FeB-type titanium monosilicide(100) slab [#62], thickness t = 6.5 Å
functional: PBE
work function: 2.98 eV

6H-zinc(II) sulfide(10-10) slab, thickness t = 7.7 Å
functional: r²SCAN
mean distance to the nearest neighbour: 2.216 Å
distance between the film's outermost nuclei: 7.105 Å
shortest distance between two atoms: 2.078 Å

tetragonal Ga2S2Te [#109], V_Ga^0 defect, periodic cell with 30 atoms
functional: BLYP
remark: doubtful: the moment doesn't fit the electron count, so bands are partly filled on this k-mesh
net spin moment of the cell: 0.736 μB
largest spin moment on one atom: 0.265 μB

orthorhombic ordered Sn0.5Si0.5O2(100) slab [#31], thickness t = 5.9 Å
functional: PBE
remark: doubtful: it includes the strain energy of another functional's geometry
surface energy: 0.50 J/m²

trigonal GaB5P3As3 [#156], Ge_B defect (site 3 of 5), 1-in-15 replacement
functional: GFN1-xTB (tight binding)
density of states within about 0.4 eV of the Fermi level: 0.087 states/eV per atom

rhombohedral ordered PbS0.5Se0.5 [#166], Sb_Pb defect, +1.5% (0001) biaxial strain ({111} of the parent cubic lattice), 1 out of 14 replaced
functional: PBE
remark: doubtful: it includes the strain energy of another functional's geometry
substitution energy: 0.97 eV

rhombohedral ordered In0.25Ga0.25Al0.5P [#160], Cd_Al defect (site 1 of 2), 1-in-8 replacement
functional: LDA
remark: doubtful: it includes the strain energy of another functional's geometry
substitution energy: 1.82 eV

orthorhombic BeGeCTe [#24], V_Be^0 defect, 32-atom supercell, +3% in-plane biaxial strain, (010)-oriented in the ordered crystal's frame
functional: PBE
remark: doubtful: the average over energy may be far from the value at the Fermi level itself, and can even change the other way
density of states within about 0.4 eV of the Fermi level: 0.236 states/eV per atom

zinc-blende indium monophosphide(110) slab [#216], thickness t = 10.4 Å
functional: PBE+D3(BJ)
surface energy: 0.84 J/m²
observed: surface energy 0.86 J/m² ((110) face, fracture surface energy)

VSiC2 [R3m], In substituting for V, 1 in 7
functional: PBEsol
density of states within about 0.4 eV of the Fermi level: 0.421 states/eV per atom

tetragonal tin difluoride(001) slab, thickness t = 8.2 Å
functional: SevenNet-l3i5 (machine-learned potential)
surface energy: 0.05 J/m²

cubic Na2LiAlF6 [#225]
functional: PBE
shear modulus (Hill average): 33.51 GPa
Young's modulus (Hill average): 84.25 GPa
elastic constant C11: 94.07 GPa
elastic constant C12: 39.67 GPa
elastic constant C44: 38.53 GPa
highest zone-centre vibration of the computed cell: 589.6 cm⁻¹

tetragonal Ta3Al5 [#123], In_Al defect (next to 8 Al and 4 Ta), 1-in-20 replacement
functional: PBEsol
substitution energy: 0.80 eV

zinc-blende Si0.5Ge0.5 [#216]
functional: RPBE
calculated band gap: 0.71 eV
observed: Si0.5Ge0.5 (alloy, amorphous): optical gap 1.45 eV (film, hydrogenated a-Si,Ge:H, about 50 at.% Ge, glow discharge, Tauc plot)

hexagonal niobium disilicide(0001) slab, thickness t = 4.4 Å
functional: PBE
density of states within about 0.2 eV of the Fermi level: 0.764 states/eV per atom

CsCl-type CoSi [Pm-3m], (110) surface, 11.7 Å film
functional: WC
net moment: 0.20 μB per atom